First-principles data

| Formula | System | Method | Remark | Transition level above valence band of Ge (-1/-2) [eV] |
|---|---|---|---|---|
| vacant O site near the junction of GeO₂ with the (110) surface of Ge | 0.3 Å into the amorphous GeO2 from interface 1, at a site bonded to 2 Ge | DFT-r2SCAN | one site in one model; one charge is only metastable; the carrier is trapped on other atoms nearby; a charge may be bound only by the small cell; the same calculation in HSE06 missed its lab check | -0.53 |
| vacant O site near the junction of HfO₂ with the (001) surface of Ge | 0.2 Å into the amorphous HfO2 from interface 2, the lower (001) face of Ge against HfO2, at a site bonded to 2 Ge + 1 Hf | DFT-r2SCAN | one site in one model; one charge is only metastable; the same calculation in HSE06 missed its lab check | 0.64 |